Simulation summary

hydrogen-modified silicon (100) (starting surface: clean, p(2×2) asymmetric dimers, amount added: 8.5 atoms/nm²), recoil ejection of H from the surface, PKA: outermost H with 1 H–Si bond to the surface, E_PKA = 3.702 eV, direction: outward normal, cell: 1.18 nm², temperature: 0 K, one trajectory | r²SCAN molecular dynamics | site-projected magnetic moment of the H (atomic spheres) at 2.13 fs 0.00 Bohr magnetons | site-projected magnetic moment of the H (atomic spheres) at 4.93 fs 0.00 Bohr magnetons | site-projected magnetic moment of the H (atomic spheres) at 9.1 fs 0.32 Bohr magnetons | site-projected magnetic moment of the H (atomic spheres) at 15.04 fs 0.36 Bohr magnetons
surface of amorphous HfO₂, initially bare, with 10.0 HF per nm² added, recoil ejection of H from the surface, T = 0 K, cell area A = 1.19 nm², E_recoil = 7.709 eV, outward and ⊥ surface, H bound to 1 surface F, height −2.12 Å relative to the topmost atom, single trajectory | r²SCAN molecular dynamics (remark: a learned potential made the glass) | site-projected magnetic moment of the H (atomic spheres) at 1.42 fs 0.00 Bohr magnetons | site-projected magnetic moment of the H (atomic spheres) at 2.96 fs 0.00 Bohr magnetons | site-projected magnetic moment of the H (atomic spheres) at 4.82 fs 0.00 Bohr magnetons | site-projected magnetic moment of the H (atomic spheres) at 7.19 fs 0.22 Bohr magnetons | site-projected magnetic moment of the H (atomic spheres) at 11.53 fs 0.32 Bohr magnetons | site-projected magnetic moment of the H (atomic spheres) at 18.55 fs 0.37 Bohr magnetons